First-principles data

BaCuGe$_3$(100) slab [I4mm, no. 107], 6.8 Å film; PET-OMat-S (machine-learned potential); specific surface energy 0.57 J/m^2
Y8As3PS3 [R-3m], neutral P-on-S antisite, 30-atom cell; HSE; DOS within ~0.4 eV of E$_F$ 0.309 states/eV per atom
Ti3W5O16 [P1]; r²SCAN (remark: doubtful: the cell and its end members may not have kept one structure); enthalpy of mixing ΔH$_{mix}$ from the P21/c end members TiO$_2$ and WO$_2$ 0.303 meV/atom
Ta2Nb5Co6 [R-3m], (10-11) surface, 12.6 Å film; GGA-PBEsol; computed energy gap 0.00 eV